First-principles data

According to r²SCAN+rVV10, Li substituting for Mo in CuMoO4-III (P-1) (1 in 4) (remark: not the ground state) has a net magnetic moment of the simulation cell (spin only) of 3 μB and a maximum atom-resolved spin moment of 0.989 μB.
At the HSE06 hybrid DFT level, a (110) film of HfTiMnRh (about 9 Å thick, with Co for the outermost Mn) shows an average DOS within approximately ±0.2 eV of the Fermi level of 0.297 states/eV per atom.
At the DFT (PBEsol) level, the (100) surface of ZrPd2Al5 (I4/mmm) (6.1 Å film) shows a surface formation energy of 1.8 J m⁻².
At the vdW-DF3-opt2 level, substitutional Hf on the vanadium site in Nb₂VMo (F-43m) (1 out of 8) shows an average DOS within approximately ±0.4 eV of the Fermi level of 1.217 states/eV per atom.